Calculated properties

Crystal & Space group & Method & avg. Bader charge (Co) [e] & avg. Bader charge (Rh) [e] & avg. Bader charge (Ir) [e] \\
\hline
IrRh$_2$Co & Cm, monoclinic & r2SCAN & 0.47 & -0.09 & -0.29 \\